- an O vacancy with added H near the interface of amorphous SiO2 on amorphous InGaZnO4, 2.2 Å into the amorphous InGaZnO4 from interface 1: DFT-HSE06 (remark: one site in one model; one charge is only metastable; the passivant doesn't stay bonded at the defect; includes a wider rearrangement of the stack; its depth differs with its charge; this method missed its lab check) Fermi level above the amorphous InGaZnO4 VBM at which charge states +3 and +2 have equal formation energy 3.79 eV